La₂FeAlO₆ (space group R-3, rhombohedral) (-0.8% isotropic strain within the (0001) plane) was studied in PBEsol (remark: doubtful: the run may have ended in a false, metastable or unconverged electronic or spin state), where its magnetization M equals 0.1 μB per atom. Within r2SCAN, D022 MoAl₃ is found to have a DOS within ~0.2 eV of E_F of 0.664 states/eV per atom and a mean Fermi speed of 3.611 10⁵ m/s. Within PBE, Mn₆AuGaC₂ (space group P4/mmm, tetragonal) is found to have a V/N of 12 Å3/atom. Within PET-OMAD-S (machine-learned potential), CsTlF₃ (space group Fm-3m, cubic) (+0.8% isotropic strain within the (110) plane) is found to have a strain-induced change in total energy of 0.346 meV/atom and an average in-plane stress (σ_xx + σ_yy)/2 (tensile > 0) of 0.321 GPa.